Calculated properties

the 2D heterostructure SnS/ZrNI was studied in r2SCAN+rVV10 with HSE06 band edges, where its conduction band offset E_c(SnS) − E_c(ZrNI) equals 1.30 eV.
Within r2SCAN+rVV10 with HSE06 band edges, MgAl2S4 on PtTe2 is found to have a conduction band offset E_c(MgAl2S4) − E_c(PtTe2) of 0.932 eV.